Computed values

| Compound | Symmetry | Functional | Incompressibility [GPa] |
|---|---|---|---|
| ordered Ta0.75Nb0.25N | C2, No. 5 | SevenNet-0 (machine-learned potential) | 331 |
| Bi3Pt2Sb | R-3, No. 148 | PET-MAD-S 1.6 (machine-learned potential) | 94 |
| ordered In0.5Ga0.5N | P3m1, No. 156 | PET-OMat-S (machine-learned potential) | 137 |
| SnSi7C8 | Pm | MACE-MPA-0 (machine-learned potential) | 201 |
| ordered Sn0.375Ge0.625 | P-43m, No. 215 | PBE | 48 |
| InGa5Al4Sb10 | Pm | PET-OMAD-S (machine-learned potential) | 47 |
| AsIn4P2Sb | Amm2, No. 38 | PET-OMat-S+D3(BJ) (machine-learned potential) | 53 |
| Ir2Ti3W3 | Pmm2, No. 25 | MACE-MPA-0 (machine-learned potential) | 280 |